{"formula": "HfTeSe", "sg": "C2/m", "xc": "r2SCAN+D3(BJ)", "shortest Te–neighbor distance in the first coordination shell [angstrom]": 2.888, "longest Te–X distance (X = first-shell neighbor) [angstrom]": 2.890}
{"formula": "W4SeTe7", "sg": "Cm", "xc": "r2SCAN+rVV10", "shortest Te–neighbor distance in the first coordination shell [angstrom]": 2.716, "longest Te–X distance (X = first-shell neighbor) [angstrom]": 2.737}
{"formula": "Be2Hg4TeSe5", "sg": "#8", "xc": "hybrid DFT (HSE06)", "shortest Te–neighbor distance in the first coordination shell [angstrom]": 2.444, "longest Te–X distance (X = first-shell neighbor) [angstrom]": 2.773}
{"formula": "Mg2CdZnTe4", "sg": "#8", "xc": "DFT (r2SCAN)", "shortest Te–neighbor distance in the first coordination shell [angstrom]": 2.672, "longest Te–X distance (X = first-shell neighbor) [angstrom]": 2.837}
{"formula": "SnGe5S2Te4", "sg": "#8", "xc": "DFT (r2SCAN)", "shortest Te–neighbor distance in the first coordination shell [angstrom]": 2.764, "longest Te–X distance (X = first-shell neighbor) [angstrom]": 3.425}
{"formula": "Cd3Zn2STe4", "sg": "#8", "xc": "hybrid DFT (HSE06)", "shortest Te–neighbor distance in the first coordination shell [angstrom]": 2.658, "longest Te–X distance (X = first-shell neighbor) [angstrom]": 2.852}
{"formula": "LaIn2BiTe4", "sg": "#10", "xc": "DFT (r2SCAN)", "shortest Te–neighbor distance in the first coordination shell [angstrom]": 3.202, "longest Te–X distance (X = first-shell neighbor) [angstrom]": 3.399}
{"formula": "Cd4Hg2S3TeSe2", "sg": "#8", "xc": "DFT (r2SCAN)", "shortest Te–neighbor distance in the first coordination shell [angstrom]": 2.776, "longest Te–X distance (X = first-shell neighbor) [angstrom]": 2.811}
{"formula": "Sr2Ca4TeSe5", "sg": "#5", "xc": "hybrid DFT (HSE06)", "shortest Te–neighbor distance in the first coordination shell [angstrom]": 3.091, "longest Te–X distance (X = first-shell neighbor) [angstrom]": 3.217}
{"formula": "V2MoTe6", "sg": "#12", "xc": "r2SCAN+D3(BJ)", "shortest Te–neighbor distance in the first coordination shell [angstrom]": 2.542, "longest Te–X distance (X = first-shell neighbor) [angstrom]": 2.823}
{"formula": "SnGeSeTe", "sg": "P21/m", "xc": "r2SCAN+rVV10", "shortest Te–neighbor distance in the first coordination shell [angstrom]": 2.786, "longest Te–X distance (X = first-shell neighbor) [angstrom]": 2.919}
{"formula": "Ga3TeSe2", "sg": "#8", "xc": "r2SCAN+D3(BJ)", "shortest Te–neighbor distance in the first coordination shell [angstrom]": 2.626, "longest Te–X distance (X = first-shell neighbor) [angstrom]": 2.655}